Calculated properties

formula  symmetry  system  theory  result
Ti₃GaC₂ MAX phase  -  -  DFT (PBEsol)  density 5.37 g/cm³; energy above competing phases -9 meV/atom; states at Fermi level 0.30 per eV per atom
MgCd₂ZnTe₄  I4̄  no spin  r²SCAN+rVV10  volume 33 Å³/atom
Sr₆ScAl(BO₃)₆  R3̄  -  G0W0@r²SCAN  calculated band gap by G0W0 8.18 eV
BaAs₂Se₄  P2₁/c  -  r²SCAN+rVV10  volume 28 Å³/atom
C12F12  P63/m  -  r²SCAN+rVV10  shear modulus 8 GPa; Young's modulus 21 GPa
Ni₉GaB₈  Cmcm  -  revTPSS  density 7.53 g/cm³; states at Fermi level 0.47 per eV per atom
Tl₂ZnSnSe₄  I4̄2m  -  the study of doping limits (r²SCAN, against HSE06's band edges)  n-type doping limit below the conduction-band bottom 0.36 eV
NaSrP  P6̄2m  -  r²SCAN+rVV10  density 3.14 g/cm³; energy above competing phases -87 meV/atom; cohesive energy 3.21 eV/atom